First-principles data

Within Boltzmann transport in two models of scattering (r²SCAN's bands fitted to HSE06's, with spin-orbit coupling), AgCdAuGeTe₄ in I4̄ (temperature: 300, bands: hse06, doping: 20) is found to have a two-signed Seebeck coefficient S (T = 300 K) of -22 uV/K.

Within r²SCAN+rVV10, As<sub>2</sub>Se<sub>3</sub> in P2<sub>1</sub> is found to have a magnetization M of 0.00 Bohr magnetons per atom.

Within GGA-PBEsol, Pd<sub>2</sub>AgSi<sub>3</sub>Sb<sub>2</sub>P<sub>6</sub> in I-42m is found to have a magnetization M of 0.00 Bohr magnetons per atom.

AgCu<sub>2</sub>Cd<sub>2</sub>V<sub>3</sub>O<sub>12</sub> in I4<sub>1</sub>/a was studied in r²SCAN, where its density ρ equals 5.65 g/cc, its E<sub>hull</sub> (compound itself excluded from the hull) equals 47 meV atom⁻¹ and its crystal binding energy relative to isolated atoms equals 4.81 eV atom⁻¹.

CaCd<sub>3</sub>Ti<sub>2</sub>Sn<sub>2</sub>O<sub>12</sub> in P1 was studied in HSEsol, where its calculated energy gap equals 4.41 eV.

The (001) surface of CsPt<sub>2</sub>SnGe in I4mm was studied in GGA-PBEsol, where its E<sub>surf</sub> equals 0.29 J m-2.

Ir<sub>4</sub>Ge<sub>3</sub>Sb<sub>6</sub>Te<sub>3</sub> in R-3 was studied in HSE06, where its calculated energy gap equals 0.98 eV.

Within r²SCAN+rVV10, K<sub>2</sub>Se<sub>3</sub> in Cmc2<sub>1</sub> is found to have a magnetization M of 0.00 Bohr magnetons per atom.